{"compound": "amorphous InGaZnO4 (cooled at 270 K/ps)", "system": "O atom (bonded to 2 In and 1 Ga; to 3 In and 1 Ga without the defect; 2.87 Å from the defect) at an O vacancy holding one H (charge +1; as H on metal; the missing O was bonded to 1 In and 3 Zn; nearest metals Zn at 1.9 Å, Zn at 2.3 Å, In at 2.6 Å, Zn at 2.9 Å and Ga at 3.2 Å)", "method": "LAK on r2SCAN geometries", "remark": "such values missed their lab check; a learned potential made the glass; includes a lasting rearrangement of the glass", "C_Q (e²qQ/h) of ¹⁷O [MHz]": 5.06}
{"compound": "amorphous phase of In-Ga-Zn-O with 1:1:4 cation stoichiometry", "system": "O atom (bonded to 1 In, 1 Ga and 1 Zn; 3.26 Å from the defect) at interstitial H (charge -1; as a hydroxyl; nearest metals Zn at 2.3 Å, In at 2.6 Å, Ga at 2.7 Å, In at 2.8 Å and Ga at 2.8 Å)", "method": "LAK on r2SCAN geometries", "remark": "such values missed their lab check; a learned potential made the glass; it may ionize in a larger cell; metals trap two of the electrons, and in HSE06 such forms are almost never as stable as charge +1", "C_Q (e²qQ/h) of ¹⁷O [MHz]": 4.04}